First-principles data

With ωB97M-V//ωB97X-D3(BJ), we obtain for gaseous GeCl2(OH2) (name: aquadichlorogermanium) a Ge 4p component of the MO hosting the attached electron after dissociation of the anion of 86 %, a Cl 3p component of the MO hosting the attached electron after dissociation of the anion of 11 % and a r<sub>rms</sub> of the excess-electron orbital (fragmented anion) of 1.9 Å.